Simulation summary

HSE06 gives Sr2RuN2 (C2/m) a calculated band gap of 0.0 eV. r²SCAN predicts that Hf3Ti3CoTe2 (P-62m) has a calculated band gap of 0.0 eV. r²SCAN predicts that La3In3Al (C2/m) has a calculated band gap of 0.0 eV. HSE06 predicts that Ba3PbCl8 (I4/mmm) has a calculated band gap of 5.5 eV. r²SCAN gives Y2InSbO7 (Imma) a calculated band gap of 3.1 eV. Measurements on Y2InSbO7 (pyrochlore, Fd-3m) find an optical gap of 2.62 eV. HSE06 gives SiH2Br6 (C2/c) a calculated band gap of 5.3 eV. r²SCAN+rVV10 gives CsNaPtSb2 (Cmcm) a calculated band gap of 0.5 eV. r²SCAN+U gives RbUBr4 (C2/c) a calculated band gap of 0.2 eV. HSE06 gives Fe(C4H4N8)(SCN)2·2H2O (P-1) a calculated band gap of 1.8 eV. r²SCAN+rVV10 predicts that BaHCl3 (P21/c) has a calculated band gap of 6.1 eV. HSE06 gives K2NbI2Br4 (C2/m) a calculated band gap of 1.5 eV. HSE06 gives Ca2Co2B2P4O16(OH)2·4H2O (P-1) a calculated band gap of 5.0 eV. HSE06 gives YbAlAsO (Pmc21) a calculated band gap of 1.4 eV. HSE06 predicts that RuOCl2 (Immm) has a calculated band gap of 2.1 eV. r²SCAN gives Na3Sc2SbSe6 (C2/m) a calculated band gap of 1.9 eV. r²SCAN+rVV10 predicts that LiSrSb (Pnma) has a calculated band gap of 1.0 eV.